{"formula": "IrOs8", "sg": "#139", "xc": "DFT-r2SCAN", "formation energy [eV/atom]": 0.70}
{"formula": "Zn2GeSiP4", "sg": "#82", "case": "carriers: electrons", "xc": "HSE06 with spin-orbit coupling where it matters, at 300 K", "density-of-states mass of the electrons in HSE06 [mₑ]": 0.69}
{"formula": "GaSb", "case": "carriers: holes, per-atom: 0.1", "measured": "GaSb (A5, I41/amd): superconducting temperature 4.24 K (high-pressure phase, 120 kbar, 77 K, annealed)", "xc": "DFT-r2SCAN", "superconducting temperature with 0.1 holes per atom in r2SCAN [K]": 0.0, "superconducting temperature by anisotropic theory with 0.1 holes per atom in r2SCAN [K]": 0.0, "electron-phonon coupling λ with 0.1 holes per atom in r2SCAN": 0.31, "logarithmic mean energy of the phonons that couple with 0.1 holes per atom in r2SCAN [meV]": 13.4}
{"formula": "Ag2SrLi", "sg": "#194", "xc": "DFT-r2SCAN", "density [g/cm³]": 5.20, "energy above competing phases [meV/atom]": 9, "cohesive energy [eV/atom]": 2.50, "states at Fermi level [per eV per atom]": 0.36}
{"formula": "InBrF2", "sg": "#12", "xc": "an optimally tuned hybrid with spin-orbit coupling", "calculated band gap [eV]": 6.09}
{"formula": "NaCl-type LaSe", "xc": "DFT-r2SCAN", "plasma energy in r2SCAN [eV]": 5.46, "resistivity at 300 K of a square wire 8 nm wide in r2SCAN [μΩ cm]": 34.6, "phonon-limited resistivity at 77 K by Ziman's formula [μΩ cm]": 4.45, "Drude lifetime of the electrons at 300 K in r2SCAN [fs]": 7.4, "rise of the phonon-limited resistivity with temperature at 300 K in r2SCAN [% per K]": 0.346, "ratio of the highest to the lowest resistivity by direction in r2SCAN": 1.00}
{"formula": "Nb3Sr2Li2O10", "sg": "#139", "xc": "r²SCAN+rVV10", "calculated band gap [eV]": 0.00}
{"formula": "Al2Si2O7", "sg": "#15", "xc": "DFT-HSE06", "calculated band gap [eV]": 7.25}